Simulation summary

niobium nitride (NbN) (I4₁md) (ε_biax = -1.5% in the (001) plane) was studied in PBE, where its lowest optical phonon frequency at Γ (imaginary shown as negative) equals 219.5 cm^-1.
InBN₂ (P-4m2) (ε_[110] = +1.5%, uniaxial) was studied in PBE, where its lowest optical phonon frequency at Γ (imaginary shown as negative) equals 239.0 cm^-1.
Within PBEsol, vacancy-ordered double perovskite potassium hexachlorohafnate is found to have a lowest optical phonon frequency at Γ (imaginary shown as negative) of -36.94 cm^-1.
Within PET-MAD-S 1.6 (machine-learned potential), Cu₂GaAlTe₄ (I-4) is found to have a lowest optical phonon frequency at Γ (imaginary shown as negative) of 56.89 cm^-1.
Within PBE, ordered Sn₀.₅Ge₀.₅S (R-3m) is found to have a lowest optical phonon frequency at Γ (imaginary shown as negative) of -83.11 cm^-1.
Ba₂TiSnO₆ (P4/mmm) (in the unit cell of Pb₂TiSnO₆) was studied in PBEsol, where its lowest optical phonon frequency at Γ (imaginary shown as negative) equals -164.4 cm^-1 and its average high-frequency dielectric constant equals 5.457.
ordered HgSe₀.₈Te₀.₂ (Imm2) was studied in Stillinger-Weber (force field), where its lowest optical phonon frequency at Γ (imaginary shown as negative) equals 35.72 cm^-1.
CdFe₄P₄S (I4/mmm) was studied in MACE-MPA-0 (machine-learned potential), where its lowest optical phonon frequency at Γ (imaginary shown as negative) equals -221.0 cm^-1.
Within PET-MAD-S 1.6 (machine-learned potential), ordered Zr₀.₅Ti₀.₅N (P-6m2) (ε_biax = -1.5% in the (0001) plane) is found to have a lowest optical phonon frequency at Γ (imaginary shown as negative) of 214.8 cm^-1.
KPtS₆I (P312) was studied in MACE-MPA-0 (machine-learned potential), where its lowest optical phonon frequency at Γ (imaginary shown as negative) equals 64.17 cm^-1.
Within r²SCAN, MgCd2SSe2 (P-3m1) (on the lattice of MgPb2SSe2) is found to have a lowest optical phonon frequency at Γ (imaginary shown as negative) of -102.5 cm^-1.
CdZnSc4O8 (F-43m) was studied in SevenNet-l3i5 (machine-learned potential), where its lowest optical phonon frequency at Γ (imaginary shown as negative) equals 116.6 cm^-1.
Within LDA, rutile SnO2 (P42/mnm) (-1.6% biaxial strain in the (001) plane) is found to have a lowest optical phonon frequency at Γ (imaginary shown as negative) of 77.72 cm^-1.
Within PBEsol, Ag₂SnBr₆ (Fm-3m) is found to have a lowest optical phonon frequency at Γ (imaginary shown as negative) of -97.29 cm^-1.
ordered Hg₀.₅Zn₀.₅Te (R3m) was studied in PET-MAD-S 1.6 (machine-learned potential), where its lowest optical phonon frequency at Γ (imaginary shown as negative) equals 31.87 cm^-1.
GeSb2S4 (I-4m2) was studied in MACE-MPA-0 (machine-learned potential), where its lowest optical phonon frequency at Γ (imaginary shown as negative) equals -174.1 cm^-1.
TaSiAs (P4/nmm) was studied in PBE, where its lowest optical phonon frequency at Γ (imaginary shown as negative) equals 90.73 cm^-1.
Within PET-OMat-S (machine-learned potential), CdHg3Te4 (P-4m2) (+3% shear strain between [100] and [001]) is found to have a lowest optical phonon frequency at Γ (imaginary shown as negative) of 22.98 cm^-1.
Within PBEsol, BaPbSn2O6 (I4mm) is found to have a lowest optical phonon frequency at Γ (imaginary shown as negative) of -81.03 cm^-1.
Na₃TaSe₄ (I-43m) was studied in PET-OMat-S (machine-learned potential), where its lowest optical phonon frequency at Γ (imaginary shown as negative) equals 46.11 cm^-1.
Within PET-OMat-S (machine-learned potential), Zn₄Hg₂SeSTe₄ (C2) is found to have a lowest optical phonon frequency at Γ (imaginary shown as negative) of 22.92 cm^-1.
ordered Sn₀.₅Ge₀.₅ (I-4m2) was studied in PBEsol, where its lowest optical phonon frequency at Γ (imaginary shown as negative) equals 36.72 cm^-1.
Within MACE-MPA-0+D3(BJ) (machine-learned potential), 2H-copper gallium oxide (P6₃/mmc) (ε_biax = -0.8% in the (0001) plane) is found to have a lowest optical phonon frequency at Γ (imaginary shown as negative) of 50.09 cm^-1.
Within PET-OMAD-S (machine-learned potential), AuCu₃Sb₄ (P2/m) is found to have a lowest optical phonon frequency at Γ (imaginary shown as negative) of 42.05 cm^-1.
Within PET-OMAD-S (machine-learned potential), delafossite CuRhO₂ (ε_biax = +1.2% in the (0001) plane) is found to have a lowest optical phonon frequency at Γ (imaginary shown as negative) of 123.5 cm^-1.
Within PET-OMat-S (machine-learned potential), CaMgAsI (Pmm2) is found to have a lowest optical phonon frequency at Γ (imaginary shown as negative) of 38.57 cm^-1.
Within PBEsol, Mg2SnGeO6 (R3) is found to have a lowest optical phonon frequency at Γ (imaginary shown as negative) of 169.0 cm^-1, an average high-frequency dielectric constant of 3.767, a zero-frequency electronic refractive index (directional average) of 1.941 and a birefringence (n_e − n_o) of -0.101.
ordered Si₀.₅Ge₀.₅ (P-3m1) was studied in GFN1-xTB (tight binding), where its lowest optical phonon frequency at Γ (imaginary shown as negative) equals 67.12 cm^-1.
γ-zirconium monohydride (12 GPa) was studied in PBEsol, where its lowest optical phonon frequency at Γ (imaginary shown as negative) equals 152.2 cm^-1.
Within MACE-MPA-0 (machine-learned potential), Lu₂MgSnO₆ (P4/mmm) is found to have a lowest optical phonon frequency at Γ (imaginary shown as negative) of -240.8 cm^-1.
ordered Hg₀.₅Zn₀.₅Se (P6₃mc) was studied in PBE, where its lowest optical phonon frequency at Γ (imaginary shown as negative) equals 20.68 cm^-1.
Within PBE, ordered CsCl₀.₈I₀.₂ (P4/mmm) is found to have a lowest optical phonon frequency at Γ (imaginary shown as negative) of -30.40 cm^-1.